Calculated properties

Q: What does DFT-r2SCAN give for an H atom (neighbours Zn at 1.74 Å (which has 3 O), In at 1.91 Å (5 O); nearest O at 2.85 and 2.86 Å) at an O vacancy holding one H (charge 0; as H on metal; the missing O was bonded to 2 In and 2 Zn; nearest metals Zn at 1.9 Å, In at 2.0 Å, In at 2.5 Å, Zn at 2.8 Å and In at 3.5 Å) in a-InGaZnO4 (cooling rate 270 K/ps) (remark: not checked against measurements; a learned potential made the glass; this form is never the stable one in HSE06)?
A: The isotropic ¹H HFCC is 25.9 MHz, the ¹H hyperfine coupling tensor principal component (smallest in magnitude) is 23.9 MHz, the ¹H HFCC (intermediate-magnitude principal component) is 24.4 MHz and the ¹H hyperfine coupling tensor principal component (largest in magnitude) is 29.5 MHz.